formula; symmetry; system; method; remark; net magnetic moment [μB per atom]
PtMnSe4; C2/m, no. 12; 2D sheet, 1 layer; PBEsol+SOC; not the ground state; 0.5
Ni2PtFe4Mn(010) surface; Cm, no. 8; 5.4 Å film; HSE; -; 2.4
GaRuCrV(110) surface; F-43m, no. 216; 6.3 Å film; r²SCAN; doubtful; 0.5
ThCr2Si2-type Fe2NpGe2(100) surface; -; 4.0 Å film; GGA-PBEsol; doubtful; 0.2